Calculated properties

crystal & symmetry & functional & result \\
\hline
terbium metal (Tb) & R-3m & r²SCAN & density of states at the Fermi level 0.86 per eV per atom \\
Sr2IrCuC & P4/mmm & r²SCAN & R(450 nm) 43 %; R(550 nm) 46 %; R(633 nm) 49 %; R(650 nm) 48 % \\
Ca2LuSbO6 & C2/m & r²SCAN & E_above_hull 28 meV/atom; cohesion energy 5.73 eV atom⁻¹; ρ 6.06 g/cm3; E_form (SOC) -2.920 eV atom⁻¹ \\
C13HF9N2 & P-1 & r2SCAN+rVV10 shifted to the HSE06 gap & refractive index in the long-wavelength limit 1.78; electronic dielectric constant 3.18; n(589 nm) 1.85; Δn (long-wavelength limit) 0.452; Δn at 589 nm 0.527; ν_d 15 \\
C8H20AuClN4O2 & C2/c & r2SCAN+rVV10 & mean Bader charge on nitrogen atoms -1.32 e; mean Bader charge on hydrogen atoms 0.19 e; mean Bader charge on gold atoms 0.13 e; mean Bader charge on carbon atoms 0.57 e; mean Bader charge on oxygen atoms -1.18 e; mean Bader charge on chlorine atoms -0.75 e \\
VMoRh3 & C2/c & r²SCAN & unscreened Drude plasma energy 5.01 eV; minimum unscreened plasma energy over polarizations 3.90 eV; lowest volume plasmon energy E_p 9.85 eV; plasmonic FOM (−Re ε/Im ε) at 633 nm 0.11; absorptance averaged over the solar spectrum in the opaque limit 31 %; T_lum (film thickness 10 nm) 8 % \\
NiPt6Cu2 & Fmmm & r²SCAN & abs(C_Q) for Cu 3.49 MHz; max. NQR freq. (Cu) 1.87 MHz \\
TiPtCu4 & F-43m & r²SCAN & calculated electronic band gap 0.0 eV \\
barium ditelluride (BaTe2) & Pnma & r2SCAN+rVV10 & electron DOS mass m_de 1.5 m0; electron effective density of states (Nc) at 300 K 4.8e+19 cm⁻³; CB1–CB2 separation 0.00 eV; valence-band hole effective mass 0.45 m0; effective hole mass for density of states calculations 1.0 m0; VB effective density of states at 300 K 2.7e+19 cm⁻³ \\
Li2BiPuO6 & R-3 & r2SCAN+U & net magnetization 0.0 μ_B/atom \\
Mg6CdZnO8 & P4/mmm & r²SCAN & pressure coefficient of the band gap dE_g/dP 19.5 meV/GPa; calculated hydrostatic deformation potential of the gap (dE_g/dlnV) -3.24 eV; inverse volume compressibility 166 GPa \\
NdGeBO5 & P21/c & r²SCAN & abs(C_Q) for B 1.15 MHz; max. NQR freq. (B) 0.614 MHz \\
C18H16O6 & P-1 & r2SCAN+rVV10 & average volume of carbon atoms by Bader partitioning 8.8 Å3; average volume of hydrogen atoms by Bader partitioning 6.1 Å3; average volume of oxygen atoms by Bader partitioning 14.5 Å3 \\
CsKSeO3 & P-3m1 & r2SCAN with spin–orbit coupling & spin-orbit-induced spin splitting in the valence band 0.00 meV; valence-band spin-splitting strength α_v 0.00 eV Å; conduction-electron spin splitting 0.00 meV; linear spin-splitting coefficient of the conduction band 0.00 eV Å \\
LiBa2AlO4 & P21/m & r²SCAN & NN Al–O separation 1.77 Å; NN Li–O separation 1.83 Å; NN Ba–O separation 2.70 Å \\
RuRh2Pt & P4/mmm & r²SCAN & bandwidth of hyperbolic dispersion 0.00 eV; mean interband ε″ (800–2500 nm) 109 \\